With vdW-DF, we obtain for SnPdY2 (Amm2, #38) (same cell size and shape as Y2PdGe) a density of states within about 0.2 eV of the Fermi level of 0.548 states/eV per atom and a mean Fermi velocity of 3.291 10⁵ m/s.
Calculations on CdCu4Sc (F-43m, #216) ((110) biaxial strain, ε_∥ = +2.4%, ε_⊥ = 0) with GGA-PBEsol yield a density of states within about 0.2 eV of the Fermi level of 0.509 states/eV per atom, an energy relative to the unstrained cell of 14.30 meV/atom and a mean in-plane stress, positive in tension of 6.379 GPa.
Calculations on InAgZr2 (Pmmm, #47) with GGA-PBEsol yield a density of states within about 0.2 eV of the Fermi level of 0.871 states/eV per atom, a mean Fermi velocity of 4.350 10⁵ m/s, a shear modulus (Hill average) of 45.29 GPa, a Young's modulus (Hill average) of 119.6 GPa, a Drude plasma energy (mean over directions) of 5.286 eV and a resistivity times mean free path, ρλ (mean over directions) of 9.339 10⁻¹⁶ Ω m².
Calculations on ZnCu2Hf (Fm-3m, #225) with LDA yield a density of states within about 0.2 eV of the Fermi level of 0.309 states/eV per atom, a mean Fermi velocity of 6.217 10⁵ m/s, a shear modulus (Hill average) of 49.60 GPa, a Young's modulus (Hill average) of 135.0 GPa, an elastic constant C11 of 196.7 GPa and an elastic constant C12 of 145.0 GPa.
Calculations on Ni2Ta3 (I4/mmm, #139) with optB86b-vdW yield a density of states within about 0.2 eV of the Fermi level of 0.768 states/eV per atom.
Calculations on Ni2YGeAs (I4mm, #107) with HSE yield a density of states within about 0.2 eV of the Fermi level of 0.325 states/eV per atom.
Calculations on VZrSe2Te2 (P3m1, #156) with LDA yield a density of states within about 0.2 eV of the Fermi level of 0.554 states/eV per atom, a spin polarisation near the Fermi level of 11.54 % and a largest spin moment on one atom of 0.840 μB.
Calculations on Ti2ZrHfSi2 (Cm, #8) with HSE yield a density of states within about 0.2 eV of the Fermi level of 0.345 states/eV per atom.
Calculations on PdRhHf4 (P4/mmm, #123) with r²SCAN+SOC yield a density of states within about 0.2 eV of the Fermi level of 0.692 states/eV per atom.
With WC, we obtain for SnIn3 (Pm-3m, #221) (remark: doubtful) a density of states within about 0.2 eV of the Fermi level of 0.432 states/eV per atom.
Calculations on CaZnSn (P63mc) with OFR2 yield a density of states within about 0.2 eV of the Fermi level of 0.096 states/eV per atom.
Calculations on PtMo2S3Se3 (P3m1) with rVV10 yield a density of states within about 0.2 eV of the Fermi level of 0.309 states/eV per atom, a shear modulus (Hill average) of 27.78 GPa, a Young's modulus (Hill average) of 69.68 GPa, an elastic constant C11 of 134.1 GPa, an elastic constant C12 of 30.09 GPa and an elastic constant C13 of 26.31 GPa.
With PBEsol+SOC, we obtain for Ti2CSi MAX phase (remark: doubtful) a density of states within about 0.2 eV of the Fermi level of 0.381 states/eV per atom.
Calculations on SnSi3 (R3m) (on the lattice of GeSi3) with rSCAN yield a density of states within about 0.2 eV of the Fermi level of 0.040 states/eV per atom.
With GGA-PBEsol, we obtain for TaAs2 (P4/nmm, #129) a density of states within about 0.2 eV of the Fermi level of 0.351 states/eV per atom, a Drude plasma energy (mean over directions) of 4.819 eV, a Drude plasma energy (in the basal plane) of 5.516 eV, a Drude plasma energy (along c) of 2.967 eV, a resistivity times mean free path, ρλ (mean over directions) of 14.71 10⁻¹⁶ Ω m² and a resistivity times mean free path, ρλ (in the basal plane) of 11.77 10⁻¹⁶ Ω m².
With rSCAN, we obtain for Ru2TaNbN4 (P3m1) a density of states within about 0.2 eV of the Fermi level of 0.447 states/eV per atom.